trigonal Al₆ZnAg₃(101̄0) surface (space group #164), 10.2 Å thick film / HSE03 / electronic density of states near the Fermi level (within about 0.2 eV): 0.335 states/eV per atom
trigonal Al₂Co₂Si (space group #164) / r²SCAN / electronic density of states near the Fermi level (within about 0.4 eV): 0.561 states/eV per atom
Sn3GeS3Se5 (space group P3m1), Nb substituting for Sn (site 2 of 3), 1 in 12 / PBEsol+DMFT / largest screened d-shell local moment in the paramagnetic phase: 0.239 μ_B / maximum equal-time d-shell moment: 1.657 μ_B
Na2CN2 (space group C2/m), (010) surface, 9.9 Å film / HSE06 / calculated minimum direct band gap: 3.897 eV
trigonal WTa₂Se₂Te₄ (space group #156), Br incorporated on the Se sublattice (site 1 of 2), site fraction 1/8 / rev-vdW-DF2 (remark: doubtful: it includes the strain energy of another functional's geometry) / ΔE_sub: 0.88 eV
tetragonal NbLaPO(100) surface (space group #129), 12.0 Å thick film / r²SCAN / mean NN distance: 2.401 angstrom / film thickness t from the outermost nuclear positions: 10.21 angstrom / separation of the closest pair of atoms: 2.241 angstrom
cubic Mn₂CrSi(110) surface (space group #225), 3.9 Å thick film / SevenNet-l3i5 (machine-learned potential) / surface energy γ: 2.50 J m-2
monoclinic Pd₂Cs₄TeSe₃ (space group #6) / PBEsol / bulk elastic modulus: 26 GPa
tetragonal zinc silicate(101) surface (space group #121), 12.1 Å thick film / PBEsol / electron affinity (EA): 4.45 eV
AlHf₂C MAX phase(101̄0) surface (space group #194), 11.2 Å thick film / PET-MAD-S 1.6 (machine-learned potential) / surface energy γ: 2.68 J m-2
CdZn3S3Te (space group Cm) / r²SCAN / a-axis lattice constant: 14.99 angstrom / lattice constant b: 3.987 angstrom / lattice constant c: 6.951 angstrom
tetragonal NiHfSi₂ (space group #129), Zn incorporated on the Ni sublattice, site fraction 1/8 / LDA (remark: doubtful: it includes the strain energy of another functional's geometry) / ΔE_sub: 1.01 eV